Ni<sub>2</sub>P<sub>2</sub>Se<sub>3</sub>S<sub>3</sub> [P1]
functional: r²SCAN+rVV10
sulfur 3p band centre (filled states only, valence band top at zero): -3.41 eV